Relaxed structures from a DFT study of interstitial Be at the As core of the 90° Shockley partial in GaAs (F-43m)

They can include metastable forms and reference structures, such as a clean host or a free molecule. Learned potentials proposed many of the starting structures, and made any amorphous part.

The host after the guest has left (288 As and 288 Ga atoms), relaxed in r2SCAN:
576
Lattice="19.6274 -19.6999 0.0151 21.968 19.6999 -0.0305 0 0 16.0337" pbc="T T T"
Ga 20.265 -9.464 0.002
As 20.323 -7 0.007
As 27.207 -6.976 0.002
Ga 22.645 -6.159 0.009
Ga 29.513 -6.191 0.009
Ga 8.609 -6.13 0.004
As 8.522 -3.665 0.009
As 15.836 -3.7 -0.001
As 22.772 -3.701 0.016
As 29.573 -3.744 0.016
Ga 31.871 -2.98 0.022
Ga 18.201 -2.886 0.01
Ga 25.095 -2.86 0.02
As 32.014 -0.511 0.024
As 3.48 -0.42 0.05
As 18.531 -0.439 0.012
As 25.357 -0.407 0.03
Ga 20.865 0.412 0.013
Ga 27.68 0.434 0.05
As 21.134 2.861 0.004
As 28.072 2.874 0.011
As 14.348 2.996 -0.006
Ga 16.642 3.741 -0.003
Ga 23.466 3.699 0.012
Ga 30.455 3.667 0.003
As 30.549 6.137 -0.01
As 16.712 6.172 -0.004
As 23.58 6.156 -0.003
Ga 19.009 6.98 -0.009
Ga 25.908 6.978 0.002
As 19.035 9.425 -0.016
As 25.949 9.44 -0.012
Ga 14.455 10.152 -0.01
Ga 21.332 10.259 -0.02
Ga 28.274 10.26 -0.01
As 14.452 12.569 -0.006
As 28.257 12.727 -0.023
Ga 7.905 0.426 0.063
Ga 13.898 0.613 0.251
Ga 11.626 0.617 1.331
Ga 39.249 0.344 1.827
Ga 12.184 -6.075 1.938
As 12.246 -3.584 1.856
As 10.958 2.936 1.901
Ga 8.696 7.031 1.947
As 20.035 15.964 1.949
As 21.982 19.259 1.947
As 16.938 -16.887 1.978
Ga 19.237 -16.012 1.983
As 19.143 -13.557 1.996
As 26.038 -13.492 1.986
Ga 14.44 -12.783 1.999
Ga 21.45 -12.72 1.998
As 14.459 -10.292 1.994
As 21.436 -10.264 2.003
As 28.307 -10.239 1.988
Ga 16.792 -9.458 2.005
Ga 30.613 -9.478 2
Ga 9.816 -9.411 2.012
Ga 23.741 -9.421 2.007
As 30.611 -7.052 2.007
As 16.846 -6.985 2.015
As 23.787 -6.97 2.011
As 9.836 -6.913 2.003
Ga 32.922 -6.354 1.992
Ga 19.185 -6.167 2.014
Ga 26.096 -6.142 2.009
As 32.919 -3.949 1.986
As 5.04 -3.673 2.01
As 19.318 -3.706 2.027
As 26.204 -3.69 2.02
Ga 35.14 -3.047 2.018
Ga 21.661 -2.867 2.027
Ga 28.517 -2.876 2.023
Ga 14.685 -2.833 1.983
As 21.944 -0.417 2.042
Ga 4.646 0.433 2.046
Ga 17.492 0.411 2.033
Ga 31.041 0.392 2.014
As 31.619 2.801 2.004
As 4.23 2.877 1.99
As 17.712 2.861 2.004
As 24.602 2.875 2.023
Ga 34.055 3.562 1.983
Ga 20.021 3.69 2.011
Ga 26.967 3.686 2.047
Ga 6.48 3.771 1.958
Ga 13.205 3.823 1.973
As 20.13 6.144 1.996
As 34.067 6.063 1.985
As 13.265 6.24 1.999
As 27.066 6.154 2.013
Ga 29.414 6.95 2.021
Ga 15.58 6.97 2.002
Ga 22.44 6.98 2.001
As 15.594 9.4 2.006
As 22.48 9.439 1.988
As 29.456 9.436 1.996
Ga 17.882 10.233 1.982
Ga 24.793 10.269 1.991
As 17.852 12.678 1.967
As 24.773 12.73 1.979
Ga 20.136 13.519 1.972
Ga 27.089 13.563 1.984
Ga 22.308 16.808 1.957
Ga 7.358 -2.806 2.05
As 15.184 -0.412 2.066
As 28.743 -0.421 2.069
Ga 24.291 0.427 2.059
As 7.036 -0.348 2.193
As 34.631 -0.655 2.309
As 32.438 -0.657 3.695
As 11.759 -0.372 3.664
Ga 11.181 -2.773 3.912
As 38.308 -0.438 3.934
As 35.427 2.835 3.949
Ga 37.745 3.69 3.948
Ga 9.849 3.822 3.93
As 9.841 6.249 3.944
As 20.418 -16.826 3.993
Ga 22.708 -15.982 4.003
As 15.675 -13.551 3.996
As 22.612 -13.531 4.003
Ga 17.991 -12.723 4.003
Ga 24.904 -12.693 4.003
As 10.978 -10.273 4.013
As 17.975 -10.264 4.005
As 24.885 -10.243 4.007
Ga 13.303 -9.413 3.993
Ga 20.294 -9.439 4.009
Ga 27.184 -9.419 3.998
As 20.346 -6.982 4.013
As 27.216 -6.977 4.009
As 13.331 -6.918 3.976
Ga 29.521 -6.184 4.01
Ga 15.688 -6.13 4.016
Ga 22.663 -6.142 4.016
Ga 8.68 -6.022 4.013
As 36.3 -3.813 4.007
As 15.785 -3.659 4.032
As 22.797 -3.69 4.023
As 29.571 -3.744 4.029
As 8.706 -3.508 4.019
Ga 31.881 -3.042 3.97
Ga 3.806 -2.879 4.001
Ga 18.171 -2.868 4.027
Ga 25.121 -2.85 4.037
As 3.463 -0.423 4.002
Ga 1.131 0.423 3.966
Ga 36.022 0.426 3.974
As 28.129 2.829 4.049
As 14.281 2.878 3.962
As 21.139 2.863 4.018
As 7.565 3.001 3.984
Ga 16.583 3.677 4.001
Ga 23.473 3.703 4.026
As 16.686 6.125 4.002
As 30.584 6.082 4.031
As 23.588 6.165 4.006
Ga 32.921 6.932 3.995
Ga 12.136 7.033 3.999
Ga 18.987 6.954 3.995
Ga 25.917 6.995 4.01
As 19.023 9.404 3.983
As 12.134 9.458 4
As 25.969 9.464 3.994
Ga 14.448 10.207 4.005
Ga 21.32 10.245 3.989
Ga 28.301 10.298 3.994
As 14.44 12.634 4.004
As 21.292 12.699 3.976
As 28.313 12.784 3.983
Ga 16.726 13.453 3.99
Ga 23.589 13.532 3.978
As 23.483 15.986 3.966
Ga 18.906 16.797 3.959
As 18.496 -0.42 4.086
As 25.432 -0.408 4.052
Ga 14.059 0.412 4.059
Ga 20.848 0.414 4.062
Ga 30.534 3.582 4.054
Ga 27.806 0.364 4.18
Ga 8.059 0.618 4.256
Ga 10.32 0.615 5.343
As 10.935 2.936 5.911
As 16.963 -16.829 6.001
Ga 19.267 -15.992 6.008
As 19.163 -13.536 6.012
As 26.04 -13.484 6.02
Ga 14.497 -12.728 6.002
Ga 21.468 -12.709 6.014
As 14.485 -10.253 5.995
As 21.447 -10.253 6.015
As 28.32 -10.229 6
Ga 9.815 -9.406 6.013
Ga 16.816 -9.437 6.009
Ga 23.75 -9.413 6.01
Ga 30.622 -9.439 6.016
As 16.864 -6.974 6.008
As 23.799 -6.962 6.018
As 30.632 -7.006 6.021
As 9.834 -6.912 6.016
Ga 19.202 -6.158 6.016
Ga 32.936 -6.25 6.02
Ga 12.181 -6.074 6
Ga 26.11 -6.135 6.016
As 32.929 -3.815 6.029
As 5.018 -3.693 6
As 19.334 -3.702 6.018
As 26.237 -3.691 6.028
As 12.235 -3.579 5.999
Ga 21.679 -2.865 6.028
Ga 35.17 -2.936 5.982
Ga 7.327 -2.826 6.003
Ga 28.529 -2.794 6.03
As 29.174 -0.458 6.027
As 35.047 -0.462 5.964
As 21.996 -0.418 6.044
Ga 4.489 0.44 6.029
Ga 32.708 0.361 6.019
Ga 39.369 0.426 5.954
As 31.9 2.74 6.016
As 4.22 2.893 5.999
As 17.686 2.853 6.012
As 24.618 2.877 6.027
Ga 34.233 3.637 5.985
Ga 13.227 3.731 5.972
Ga 20.004 3.683 6.01
Ga 26.982 3.693 6.03
Ga 6.486 3.777 6.012
As 20.12 6.14 6.002
As 34.145 6.116 5.986
As 13.252 6.176 5.99
As 27.069 6.16 6.014
Ga 8.705 7.033 5.963
Ga 15.559 6.954 5.999
Ga 22.43 6.977 6.002
Ga 29.417 6.954 6.012
As 15.587 9.389 5.999
As 22.474 9.434 5.994
As 29.457 9.44 5.998
Ga 17.888 10.2 5.992
Ga 24.786 10.265 5.992
As 17.875 12.638 5.98
As 24.764 12.723 5.982
Ga 20.147 13.515 5.982
Ga 27.079 13.549 5.978
As 20.055 15.97 5.969
Ga 22.329 16.817 5.976
As 22.069 19.282 5.979
Ga 14.646 -2.805 6.057
As 6.785 -0.406 6.088
Ga 17.32 0.412 6.081
Ga 24.343 0.422 6.056
As 14.924 -0.351 6.199
As 10.192 -0.396 7.665
Ga 10.837 -2.796 7.912
Ga 36.059 0.401 7.93
Ga 9.861 3.791 7.929
As 20.428 -16.822 8.023
Ga 22.715 -15.982 8.024
As 15.681 -13.536 8.014
As 22.621 -13.527 8.02
Ga 17.998 -12.711 8.019
Ga 24.901 -12.66 8.015
As 10.98 -10.27 8.016
As 17.978 -10.251 8.019
As 24.887 -10.219 8.017
Ga 13.313 -9.436 8.002
Ga 20.298 -9.429 8.019
Ga 27.191 -9.408 8.006
As 13.361 -6.957 7.984
As 20.347 -6.972 8.024
As 27.228 -6.964 8.019
Ga 15.711 -6.155 8.015
Ga 29.533 -6.168 8.031
Ga 8.607 -6.125 8.019
Ga 22.669 -6.139 8.024
As 36.304 -3.826 7.954
As 8.519 -3.661 8.025
As 15.836 -3.696 8.016
As 22.805 -3.685 8.033
As 29.593 -3.722 8.031
Ga 3.836 -2.869 8.02
Ga 18.201 -2.883 8.025
Ga 25.136 -2.842 8.027
As 18.524 -0.437 8.026
As 25.506 -0.406 8.042
As 38.339 -0.441 7.983
Ga 1.163 0.429 8.043
Ga 20.854 0.416 8.021
Ga 27.929 0.355 7.96
As 28.159 2.827 8.01
As 35.454 2.818 7.998
As 7.614 2.899 7.996
As 21.128 2.865 8.015
As 14.344 2.995 8.008
Ga 30.576 3.547 8.008
Ga 16.636 3.743 8.011
Ga 23.46 3.705 8.012
Ga 37.757 3.705 7.99
As 30.6 6.062 7.99
As 9.833 6.223 7.963
As 16.708 6.174 8.007
As 23.574 6.162 8.008
Ga 32.929 6.933 7.983
Ga 12.133 7.005 7.99
Ga 19.007 6.976 8.007
Ga 25.901 6.987 8.004
As 12.133 9.437 7.996
As 19.038 9.417 8
As 25.946 9.448 7.998
Ga 14.447 10.193 7.998
Ga 21.332 10.257 7.998
Ga 28.272 10.267 7.993
As 14.442 12.622 7.999
As 21.305 12.71 7.99
As 28.255 12.733 7.989
Ga 16.728 13.438 7.972
Ga 23.603 13.541 7.991
As 23.505 15.997 7.985
Ga 18.91 16.79 7.976
Ga 31.912 -3.026 8.101
As 3.503 -0.412 8.082
Ga 7.898 0.429 8.079
Ga 13.891 0.612 8.267
As 32.513 -0.633 8.4
Ga 11.622 0.618 9.345
As 34.749 -0.667 9.651
As 12.245 -3.583 9.874
Ga 35.162 -3.074 9.948
As 10.955 2.937 9.915
As 16.97 -16.831 10.028
Ga 19.271 -15.988 10.033
As 19.162 -13.535 10.025
As 26.039 -13.49 10.006
Ga 14.464 -12.756 10.019
Ga 21.466 -12.706 10.024
As 14.469 -10.272 10.016
As 21.448 -10.251 10.023
As 28.309 -10.237 10.008
Ga 30.616 -9.476 10.019
Ga 9.816 -9.406 10.021
Ga 16.803 -9.444 10.025
Ga 23.752 -9.411 10.025
As 16.852 -6.974 10.033
As 23.801 -6.96 10.028
As 30.619 -7.049 10.029
As 9.836 -6.909 10.017
Ga 32.934 -6.353 10.042
Ga 19.191 -6.16 10.029
Ga 12.184 -6.074 9.956
Ga 26.113 -6.131 10.025
As 5.042 -3.671 10.032
As 19.322 -3.7 10.04
As 26.238 -3.677 10.035
Ga 21.666 -2.862 10.03
Ga 14.682 -2.833 10
As 21.952 -0.412 10.032
Ga 17.484 0.412 10.045
Ga 24.305 0.427 10.003
Ga 39.335 0.423 10.015
As 4.228 2.88 10.017
As 17.708 2.862 10.016
As 24.604 2.878 10.008
Ga 34.148 3.581 9.985
Ga 20.016 3.693 10.022
Ga 26.969 3.69 9.992
Ga 6.48 3.772 9.979
Ga 13.204 3.823 9.988
As 20.127 6.147 10.015
As 34.097 6.077 9.986
As 13.264 6.24 10.011
As 27.066 6.157 9.998
Ga 8.697 7.032 9.967
Ga 15.577 6.973 10.011
Ga 22.436 6.983 10.012
Ga 29.415 6.952 9.981
As 15.591 9.404 10.006
As 22.479 9.44 10.005
As 29.457 9.438 9.987
Ga 17.888 10.215 10.002
Ga 24.791 10.271 10.003
As 17.865 12.655 9.988
As 24.774 12.732 9.999
Ga 20.143 13.511 9.994
Ga 27.09 13.565 10
As 20.046 15.963 9.984
Ga 22.319 16.808 9.989
As 22.022 19.268 10.004
As 32.931 -3.948 10.084
Ga 28.562 -2.861 10.052
Ga 7.359 -2.805 10.07
As 15.179 -0.412 10.081
As 28.951 -0.417 10.1
Ga 4.649 0.436 10.085
As 31.715 2.813 10.082
As 7.039 -0.347 10.215
Ga 31.341 0.383 10.264
As 11.758 -0.371 11.681
Ga 35.725 0.38 11.768
Ga 11.182 -2.772 11.93
As 38.108 -0.449 11.931
Ga 9.85 3.817 11.947
As 20.421 -16.83 12.039
Ga 22.71 -15.984 12.035
As 15.648 -13.577 12.023
As 22.61 -13.534 12.03
Ga 17.972 -12.74 12.027
Ga 24.902 -12.697 12.025
As 10.975 -10.272 12.022
As 17.964 -10.277 12.026
As 24.88 -10.248 12.027
Ga 13.3 -9.416 12.014
Ga 20.285 -9.447 12.027
Ga 27.179 -9.428 12.018
As 20.34 -6.988 12.029
As 27.206 -6.986 12.031
As 13.33 -6.92 11.996
Ga 29.514 -6.216 12.038
Ga 15.687 -6.132 12.035
Ga 22.658 -6.146 12.028
Ga 8.681 -6.024 12.029
As 36.282 -3.823 11.976
As 15.784 -3.66 12.048
As 22.789 -3.692 12.031
As 8.707 -3.51 12.037
Ga 3.805 -2.882 12.027
Ga 18.169 -2.868 12.039
Ga 25.113 -2.854 12.029
As 3.457 -0.427 12.04
As 25.38 -0.402 12.02
Ga 1.12 0.416 12.042
Ga 27.704 0.438 12.01
As 35.362 2.811 11.985
As 14.282 2.879 11.977
As 21.138 2.863 12.024
As 28.079 2.88 12.02
As 7.567 2.997 12.002
Ga 16.585 3.678 12.015
Ga 23.471 3.705 12.016
Ga 30.458 3.684 12.029
Ga 37.709 3.659 11.997
As 16.686 6.126 12.013
As 30.552 6.147 12.01
As 9.84 6.243 11.962
As 23.588 6.165 12.013
Ga 32.909 6.933 11.988
Ga 12.136 7.023 12.016
Ga 18.987 6.955 12.019
Ga 25.918 6.993 12.006
As 12.132 9.445 12.016
As 19.02 9.407 12.013
As 25.969 9.462 12.002
Ga 14.453 10.173 12.02
Ga 21.32 10.243 12.009
Ga 28.3 10.296 11.994
As 14.446 12.59 12.029
As 21.29 12.697 12.002
As 28.315 12.782 11.994
Ga 16.718 13.44 11.992
Ga 23.588 13.528 12
As 23.481 15.983 11.997
Ga 18.88 16.801 11.973
As 29.567 -3.773 12.06
Ga 31.877 -3.094 12.108
As 18.494 -0.42 12.093
Ga 14.06 0.413 12.076
Ga 20.845 0.414 12.054
Ga 8.063 0.615 12.275
As 32.316 -0.694 12.37
Ga 10.326 0.614 13.365
As 34.55 -0.648 13.62
As 10.939 2.935 13.929
As 16.914 -16.897 14.026
Ga 19.223 -16.025 14.04
As 19.132 -13.567 14.034
As 26.036 -13.494 14.039
Ga 14.431 -12.794 14.023
Ga 21.442 -12.729 14.035
As 14.455 -10.301 14.015
As 21.429 -10.271 14.033
As 28.306 -10.25 14.019
Ga 16.789 -9.469 14.028
Ga 30.608 -9.48 14.036
Ga 9.815 -9.408 14.028
Ga 23.734 -9.426 14.028
As 30.607 -7.057 14.044
As 16.85 -6.998 14.025
As 23.779 -6.974 14.034
As 9.835 -6.913 14.032
Ga 19.188 -6.174 14.031
Ga 12.181 -6.074 14.017
Ga 26.088 -6.149 14.034
As 5.021 -3.702 14.018
As 19.323 -3.714 14.032
As 26.189 -3.697 14.043
As 12.237 -3.579 14.016
Ga 35.112 -3.041 13.957
Ga 21.665 -2.874 14.037
Ga 7.33 -2.832 14.022
As 21.968 -0.424 14.043
As 28.698 -0.43 14.045
Ga 24.295 0.434 14.038
As 31.578 2.784 14.02
As 4.228 2.886 14.021
As 17.691 2.854 14.028
As 24.59 2.882 14.031
Ga 34.013 3.539 13.991
Ga 13.231 3.729 13.989
Ga 20.012 3.679 14.027
Ga 26.939 3.711 14.031
Ga 6.49 3.77 14.032
As 34.057 6.048 13.988
As 20.125 6.137 14.022
As 13.255 6.171 14.007
As 27.056 6.172 14.021
Ga 15.565 6.94 14.017
Ga 8.699 7.016 13.981
Ga 22.438 6.971 14.02
Ga 29.396 6.989 14.017
As 15.593 9.37 14.017
As 22.477 9.429 14.012
As 29.448 9.462 14.009
Ga 17.879 10.22 14.016
Ga 24.791 10.255 14.009
As 17.851 12.667 14.012
As 24.767 12.714 14.001
Ga 20.13 13.524 13.999
Ga 27.082 13.538 13.995
As 20.024 15.975 13.991
Ga 22.299 16.819 13.993
As 21.936 19.267 13.992
Ga 32.922 -6.372 14.058
As 32.91 -3.967 14.093
Ga 28.497 -2.886 14.053
Ga 14.648 -2.804 14.074
As 6.793 -0.411 14.109
Ga 39.14 0.327 14.066
Ga 4.498 0.434 14.052
Ga 17.33 0.412 14.097
Ga 30.993 0.361 14.092
As 14.93 -0.349 14.216
As 10.198 -0.399 15.685
Ga 10.84 -2.798 15.93
Ga 9.865 3.786 15.947
As 20.422 -16.843 16.029
Ga 22.706 -15.993 16.036
As 15.587 -13.663 16.028
As 22.611 -13.539 16.034
Ga 17.925 -12.786 16.033
Ga 24.892 -12.669 16.03
As 10.971 -10.278 16.034
As 17.939 -10.307 16.034
As 24.876 -10.229 16.033
Ga 13.304 -9.446 16.018
Ga 27.179 -9.419 16.022
As 13.358 -6.965 16
Ga 15.707 -6.162 16.031
As 36.275 -3.745 16
Ga 3.828 -2.874 16.03
As 37.902 -0.475 16.004
Ga 34.337 0.325 16.007
Ga 1.121 0.4 16.024
As 35.167 2.686 15.996
As 7.619 2.894 16.014
Ga 37.628 3.529 15.994
As 9.833 6.217 15.981
Ga 32.904 6.923 16.006
Ga 12.133 6.994 16.009
As 12.133 9.423 16.017
As 21.298 12.712 16.002
Ga 16.694 13.5 16.003
Ga 23.598 13.538 16.004
As 23.496 15.991 15.992
Ga 18.906 16.876 15.99
